First-principles data

Nb2B3 (C2/c) / HSE12 / density of states within about 0.4 eV of the Fermi level: 0.223 states/eV per atom
ordered Cd0.25Zn0.75Se0.75Te0.25(11-20) slab (P3m1, trigonal), 6.2 Å film / HISS / computed band gap: 3.08 eV
Au3RbSn (R3m, rhombohedral) / DFT-r2SCAN / volume: 28.3 Å³/atom
CdNa2STe(11-20) slab (P3m1, trigonal), 9.1 Å film / N12-SX / electron affinity: 2.30 eV